Computed values

Compound & System & Theory & Result \\
\hline
Li-doped ZnO in the planar-constrained layered hexagonal phase (4.17% cation substitution, compensating vacancies at 2.08% of O sites) & stress-free, Zn$_{46}$Li$_2$O$_{47}$ SQS supercell, one configuration & r2SCAN+rVV10 & ECN of Zn 4.4; average length of bonds to Zn 2.020 angstrom; ECN of Li 3.8; average length of bonds to Li 2.002 angstrom; ECN of O 4.5; average length of bonds to O 2.020 angstrom \\
layered hexagonal (held flat) ZnO with Cd on 25% of the cation sites & clamped to the wurtzite phase's (0001) plane at +1% biaxial strain, one quasi-random Zn36Cd12O48 cell & r2SCAN+rVV10 & ECN of Zn 3.3; average length of bonds to Zn 1.919 angstrom; ECN of Cd 4.2; average length of bonds to Cd 2.165 angstrom; ECN of O 3.3; average length of bonds to O 1.960 angstrom \\